Simulation summary

1. amorphous In-Ga-O with In:Ga = 1:5, Ga atom (bonded to 4 O; 3.69 Å from the defect) at interstitial H (charge +1; as a hydroxyl; nearest metals Ga at 2.4 Å, Ga at 2.5 Å, In at 2.5 Å, Ga at 2.7 Å and Ga at 3.3 Å): r2SCAN (remark: not checked against measurements; a learned potential made the glass; without the cell's charged background, about 0.2 eV higher per unit of positive charge; with the core hole its sign may differ) initial-state Ga 1s core-level binding energy shift relative to the Ga average in the defect-free film 0.53 eV, defect-induced initial-state shift in the Ga 1s binding energy of the same atom 0.16 eV
2. amorphous Ga-Zn-O with Ga:Zn = 5:1, Ga atom (bonded to 4 O; 2.89 Å from the defect) at an O vacancy (charge +2; the missing O was bonded to 3 Ga; nearest metals Ga at 1.7 Å, Ga at 2.4 Å, Ga at 2.7 Å, Ga at 2.9 Å and Ga at 3.2 Å): r2SCAN (remark: not checked against measurements; a learned potential made the glass; without the cell's charged background, about 0.2 eV higher per unit of positive charge; with the core hole its sign may differ) initial-state Ga 1s core-level binding energy shift relative to the Ga average in the defect-free film 0.05 eV, defect-induced initial-state shift in the Ga 1s binding energy of the same atom 0.10 eV